[r2SCAN+rVV10] α-cristobalite SiO2(101) with 4.9 single silanols per nm², band of the antisymmetric C-H stretch of CH3 bonded to N (the lower in wavenumber of 2 such; 7 modes per cell) at the reacting site after the step Mg-O-H* + Hf(NMe2)4 → Mg-O-Hf(NMe2)3* + HNMe2 (earlier: MgCp2 binds at O-H and loses Cp as CpH, then H2O replaces the grafted group's Cp with OH, releasing CpH), 1.6 nm² cell (remark: not checked against measurements; the product may have lower forms): per-cell infrared absorption intensity for light polarized normal to the surface = 77 km/mol